DFT results

Compound; Case; Method; Remark; Quadrupole coupling C_Q of ¹¹⁵In [MHz]
amorphous In-Ga-Zn oxide (In:Ga:Zn = 2:1:3); "In atom (bonded to 5 O; 2.96 Å from the defect) at an O vacancy with one H 3.7 Å away (charge +1; as H on metal; the missing O was bonded to 3 In and 2 Zn; the metals nearest to the vacant site are Zn at 2.2 Å, In at 2.2 Å, In at 2.3 Å, In at 2.5 Å and Zn at 2.5 Å)"; LAK on r2SCAN geometries; "such values missed their lab check, which had only other elements; a learned potential made the glass"; 146
a-In-Ga-O (cation ratio In:Ga = 1:2); In atom (bonded to 6 O at 2.01 to 2.59 Å), pristine, quenched model 3; r2SCAN with semicore states; "such values missed their lab check, which had only other elements; a learned potential made the glass; the sign means little, as η is near 1"; 250
amorphous In-Ga-Zn oxide (In:Ga:Zn = 1:2:1); In atom (bonded to 6 O at 2.13 to 2.34 Å), defect-free, quenched sample 6; LAK on r2SCAN geometries; "such values missed their lab check, which had only other elements; a learned potential made the glass"; 160
a-In-Ga-O (cation ratio In:Ga = 1:1); In atom (bonded to 5 O at 2.03 to 2.32 Å) (the higher in coupling of 2 such), pristine, quenched model 7; LAK on r2SCAN geometries; "such values missed their lab check, which had only other elements; a learned potential made the glass"; 166